Calculated properties

PdSi/4H-SiC(0001) stack
functional: r2SCAN
interface energy E_int: 1.52 J m⁻²